Simulation summary

the gas-phase oxygen transfer RuO4 + CO → RuO3 + CO2 by PBE0-D3(BJ)//ωB97X-D3(BJ) (remark: the same calculation in ωB97M-V missed its lab check on activation energies; spin-contaminated; a far lower saddle may exist) -> activation enthalpy at 298 K (from separated reactants, singlet path) 87.2 kJ/mol
amorphous InGaZnO4 of low density (5.53 g/cm³), O atom (bonded to 4 In at 2.16 to 2.41 Å), defect-free, quenched sample 2 by DFT (r2SCAN) (remark: such values missed their lab check; a learned potential made the glass) -> quadrupole coupling C_Q of ¹⁷O -1.76 MHz, field-gradient asymmetry η 0.22
amorphous In-Zn oxide (In:Zn = 1:3), In atom (neighbours O at 2.07, 2.08, 2.15, 2.17 and 2.31 Å; nearest metal Zn at 2.92 Å; 3.84 Å from the defect) at an O vacancy (charge +1; the missing O was bonded to 2 In and 2 Zn; nearest metals In at 1.8 Å, In at 2.3 Å, Zn at 2.5 Å, Zn at 2.9 Å and Zn at 2.9 Å) by DFT (r2SCAN) (remark: a learned potential made the glass; it may ionize in a larger cell; this form is never the stable one in HSE06) -> net s spin on the atom (in its PAW sphere) 0.003 electrons, net p spin on the atom (in its PAW sphere) 0.000 electrons, net d spin on the atom (in its PAW sphere) 0.000 electrons
bare Mo(110), C atom (bonded to O, and to 3 Mo of the surface) of intact adsorbed CO, coverage 0.89 per nm² by r2SCAN ΔSCF on r2SCAN+rVV10 geometries -> core-level C 1s binding energy (from the Fermi level, calibrated to one measured line) 284.57 eV
β-Si₃N₄(0001), surface coverage 6.0 NH₂ nm⁻² and 6.0 NH nm⁻², reaction N-SiH2Cl* + N2H4 → N-SiH2(NHNH2)* + HCl (co-reactant's ligand exchange; following N-H* + SiH2Cl2 → N-SiH2Cl* + HCl; the grafted Si is bonded to one NH of the surface), 1.50 nm² supercell by rev-vdW-DF2//r2SCAN+rVV10 (remark: r2SCAN+rVV10 missed its lab check on barriers; other bonds change too) -> reverse barrier (from the adsorbed products) 0.60 eV, overall barrier (largest rise from any state to a later one, desorption included) 0.99 eV
HfO₂:Zr in the polar orthorhombic phase at 50% cation substitution, the dopants filling adjacent (100) cation planes in turn, zero stress, Hf₁₆Zr₁₆O₆₄ supercell, single domain, axis 1 ∥ long axis, axis 3 ∥ P (fluorite reference) by DFT (PBEsol) (remark: not checked against measurements) -> piezoelectric constant d33 -2.3 pm/V, piezoelectric constant d31 -2.4 pm/V, piezoelectric constant d32 -2.4 pm/V, piezoelectric constant d15 -2.7 pm/V, piezoelectric constant d24 8.4 pm/V, piezoelectric constant d33,f of a clamped film (along c) -3.85 pm/V
SiO₂ glass of ordinary density modelled by the bond-switching method, reaction Si-O + HF → Si-F + H-O of one molecule with one Si-O bond, for cleavage of one 1.64 Å bond selected for a low transition-state energy, where the attacked Si has 4 O neighbors and the departing O has 2 Si neighbors, with an Si–O–Si angle of 129° by r2SCAN+rVV10 (remark: the glass is a bond-switching model) -> zero-point correction to the energy of the molecule beside the bond before it reacts (relative to the free gas and the empty glass) 0.07 eV, zero-point correction to the reaction energy (from the free gas and the empty glass) 0.10 eV
gas-phase reaction Pd(Me-amd)2 + H2O → Pd(OH)(Me-amd) + HMe-amd, Me-amd: N,N'-dimethylacetamidinato by PBE0-D3(BJ) (remark: not checked against measurements) -> reaction enthalpy at 298 K 136.4 kJ/mol, reaction entropy at 298 K and 1 bar 50 J/(mol K)
perovskite-structured LaScO₃, coherent (111) film at 0% biaxial strain, one P21/c domain, pseudocubic axes a, b, c from shortest to longest, 0 K, strain held constant by DFT (LDA) (remark: not checked against measurements; functionals give different space groups) -> lowest principal static permittivity 28.8, middle principal static permittivity 30.7, highest principal static permittivity 31.5
amorphous oxide with a metal composition of In:Ga:Zn = 1:3:2, Ga atom (bonded to 4 O; 3.38 Å from the defect) at interstitial H (charge +1; as a hydroxyl; nearest metals Ga at 2.4 Å, Zn at 2.5 Å, Ga at 2.9 Å, In at 3.0 Å and In at 3.0 Å) by DFT (r2SCAN) (remark: such values missed their lab check; a learned potential made the glass) -> quadrupole coupling C_Q of ⁷¹Ga -12.7 MHz, field-gradient asymmetry η 0.80
bimolecular gas-phase abstraction step CH₃ + Al(C₂H₅)₃ → CH₄ + Al(C₂H₄)(C₂H₅)₂ by r2SCAN-D4//ωB97X-D3(BJ) (remark: the same calculation in ωB97M-V missed its lab check on activation energies) -> activation enthalpy at 298 K (from separated reactants, doublet path) 25.1 kJ/mol
F-decorated Si dangling-bond defect (two Si-Si back bonds, one Si-O back bond) close to the Si(001)-Al₂O₃ interface, d = 0.6 Å into Si, interface 1: upper Si(001)/Al₂O₃ by DFT (r2SCAN) (remark: one site in one model; shallow levels aren't counted; a lower structure may be missing) -> stable charge across the gap of Si 0.00 e
amorphous oxide with a metal composition of In:Ga:Zn = 4:2:3, O atom (bonded to 2 In and 1 Zn; 3.29 Å from the defect) at an O vacancy (charge +2; the missing O was bonded to 1 In, 1 Ga and 1 Zn; nearest metals Zn at 2.2 Å, In at 2.2 Å, Ga at 2.3 Å, Zn at 3.3 Å and In at 3.4 Å) by DFT (r2SCAN) (remark: not checked against measurements; a learned potential made the glass; without the cell's charged background, about 0.2 eV higher per unit of positive charge; with the core hole its sign may differ) -> initial-state O 1s binding-energy shift (relative to its element's mean in the defect-free film) -0.23 eV, initial-state O 1s binding-energy shift (relative to the same atom without the defect) 0.12 eV
the reactant complex of the gas-phase ligand exchange InCl3 + Al(C2H5)3 → In(C2H5)Cl2 + Al(C2H5)2Cl, singlet by ωB97X-D3(BJ) -> entropy at 298 K and 1 bar relative to the separated reactants -180.6 J/(mol K), In-C distance (additional bond between the two reactants) 2.69 Å, In-C Mayer bond order (additional bond between the two reactants) 0.24, total Hirshfeld charge on the first reactant's atoms 0.10 e
non-crystalline In-Zn oxide of metal composition In:Zn = 1:1, O atom (bonded to 3 In and 1 Zn; 3.45 Å from the defect) at an O vacancy (charge +2; the missing O was bonded to 1 In and 3 Zn; nearest metals Zn at 2.0 Å, Zn at 2.2 Å, Zn at 2.5 Å, In at 2.6 Å and Zn at 3.4 Å) by DFT (r2SCAN) (remark: not checked against measurements; a learned potential made the glass; without the cell's charged background, about 0.2 eV higher per unit of positive charge; with the core hole its sign may differ) -> initial-state O 1s binding-energy shift (relative to its element's mean in the defect-free film) 0.77 eV, initial-state O 1s binding-energy shift (relative to the same atom without the defect) 0.32 eV
argutite (GeO₂), copper diffusing interstitially, path: the lowest for long-range travel along one line, charge +2 by DFT (PBEsol) (remark: the supercell may bias an open shell's anisotropy; not checked against measurements) -> slope of the migration barrier with tensile biaxial strain in the (001) plane -17 meV/%, slope of the migration barrier with tensile strain under uniaxial stress along [100] -4 meV/%
the aqueous equilibrium [Al(H2O)6]³⁺ + C5H8NO2⁻ ⇌ [Al(C5H9NO2)(OH)(H2O)4]²⁺ + H2O, ligand, in any protonation state: L-prolinate by r2SCAN-D4/SMD//B3LYP-D4 with 12 explicit outer waters (remark: the same calculation in ωB97M-V/SMD missed its lab check; the method's mean absolute error on like measurements is 1.9 log units) -> log10 of the binding constant at 25 °C 7.4
CH₃C(C)(CH₃)NH₂* → CH₃C(C)CH₃* + NH₂* on Rh(111) by r2SCAN+rVV10//rev-vdW-DF2 (remark: not checked against measurements; the slab's lower magnetic state isn't used) -> reaction energy (each species adsorbed separately) -0.32 eV
intermediate in the aqueous cleavage of the Si-Cl bond of Si(SiH3)3-Cl (a cluster model of silicon after a halogen's etch) by HO2⁻ (keeping its O-O bond), 3 further explicit waters, etchant at 1 mol/L, associative path; at this point: adduct by B3LYP-D4/C-PCM -> Si-Cl distance (bond to the leaving group) 2.546 Å, Si-O distance (new bond) 1.894 Å, angle between the new bond and the bond to the leaving group 178 degrees
gas-phase reaction (CH3)3CNH2 → CH3C(CH2)CH3 + NH3 by transition-state theory on PBE0-D3(BJ) with Lindemann falloff (remark: the same calculation in ωB97M-V missed its lab check on main-group rates) -> log10 of the rate constant in s⁻¹ (300 °C, in 100 Pa of N2) -12.2
theta-Al₂O₃ in C2/m, defect pair of an oxygen monovacancy and an aluminum monovacancy, charge 0, spin 1/2, on the Al site with 4 O at a mean 1.77 Å and the O site with 3 Al at a mean 1.83 Å, about Cs symmetry, nucleus: Al with 6 O at 1.88 to 1.96 Å, part of the defect, 3.6 Å from the atom with the most spin by DD-PBE0 on HSE06 geometries (remark: the isotropic part lacks core polarization) -> isotropic ²⁷Al hyperfine coupling a -0.44 MHz, axial ²⁷Al hyperfine coupling b (A∥ = a + 2b) 0.43 MHz
dissociative electron attachment to gas-phase CH₂BrI yielding CH₂I⁻ + Br by B2GP-PLYP-D3(BJ)//ωB97X-D3(BJ) (remark: not checked against measurements) -> thermochemical threshold energy at 0 K 1.67 eV
single In atom on freestanding 1T-HfS₂ monolayer with one S vacancy in the top S layer, at the site where it settles coming from above, 47 atoms per repeat unit of the sheet by HSE06+rVV10 on r2SCAN+rVV10 geometries (remark: the spin state depends on the k-mesh) -> highest filled level relative to the vacuum (on the atom's side) -5.03 eV, lowest empty level relative to the vacuum (on the atom's side) -4.76 eV
SiF4 adsorbed on Si(111), with one H on each top Si atom, coverage 0.87 per nm², intact by HSE06-D3//r2SCAN+rVV10 (remark: not checked against measurements) -> adsorption energy (negative if bound) -0.21 eV
vacancy-compensated Sr-doped Pca2₁ ZrO₂, Sr on 3.12% of cation sites and vacancies on 1.56% of O sites, (001) layer biaxially strained by -3%, one Zr₃₁SrO₆₃ quasirandom cell, no configurational averaging by r2SCAN+rVV10 -> density 6.205 g/cm³, effective polar phonon frequency 324 cm-1
clean TiN(100), reaction Ru(EtCp)2 → C14H17Ru* + H* (by C-H scission, on the surface's metal atoms; Ru(EtCp)2 = bis(ethylcyclopentadienyl)ruthenium) at a full inhibitor layer of N,N-dimethylaniline (bound by PhNMe2 → C8H10N* + ½ H2; 2.2 per nm²), less one molecule per cell,, surface cell area 1.78 nm² by r2SCAN+rVV10 (remark: an unconfirmed saddle; its electronic state is in doubt) -> Bader charge of the reacting Ti atom at the transition state 1.87 e, Bader charge of the reacting C atom at the transition state -0.36 e, Bader charge of the reacting H atom at the transition state -0.22 e
CH₂C(O)CHC(C)O* → CH₂C(CH)O* + CCO* on Ru(10-11) by r2SCAN+rVV10//rev-vdW-DF2 (remark: the same calculation in rev-vdW-DF2 missed its lab check) -> activation barrier from the adsorbed reactant 1.29 eV
(OH + H)/Si₀.₅Ge₀.₅(100) (Si–OH and Ge–H on each dimer, alternate sides of the row), C atom (in C5H8O2; bonded to 3 H and C; one of 2 alike) of reacted acetylacetone (enol) (inserted into a surface Ge-Si bond), 0.82 nm⁻² coverage by PBEsol ΔSCF on r2SCAN+rVV10 geometries (remark: not checked against measurements; one random arrangement of the alloy; other products may be lower) -> core-level C 1s binding-energy shift (relative to C bonded to 3 H and C in gaseous Hacac, 1.50 Å from its heavy neighbour) -2.04 eV
nucleophilic cleavage by F⁻ of the Si–N bond in the Si(NH₂)₂F-NHSiH₃ cluster model of Si3N4 in aqueous media, 3 additional explicit H₂O, etchant at 1 mol L⁻¹, associative reaction path by PBE0-D3(BJ)/SMD//B3LYP-D4 (remark: this method missed its lab check; ωB97M-V's Si-N barriers are far below those from measured etch rates) -> Gibbs energy barrier at 25 °C (largest rise from the reactants or any minimum reached first) 73.9 kJ/mol, log10 of the Eyring rate per bond in s⁻¹ (25 °C, 1 mol/L of etchant) -0.2
hexagonal InN, vanadium dopant on an indium site by HSE06 + a hydrogenic model with r2SCAN's band mass (remark: an unsure finite-size correction; less sure for a partly filled d or f shell; this method missed its lab check) -> transition level above valence band (+2/+1) 0.66 eV, transition level below conduction band (+2/+1) 0.02 eV, transition level above valence band (+1/0) 0.68 eV, transition level below conduction band (+1/0) 0.00 eV
SnAuCa in Imm2, structure optimized with r2SCAN, axes chosen so that c > b > a by DFT (PBEsol) -> ballistic conductance per area (across the (111) plane) 0.300 ×10¹⁵ S/m²
D022-Ga₃Ti by RPBE (remark: not checked against measurements) -> product ρλ of resistivity and mean free path (constant mean free path, along a) 14.4 ×10⁻¹⁶ Ω m², product ρλ of resistivity and mean free path (constant mean free path, along c) 15.8 ×10⁻¹⁶ Ω m², product ρλ of resistivity and mean free path (constant mean free path, averaged over directions) 14.8 ×10⁻¹⁶ Ω m²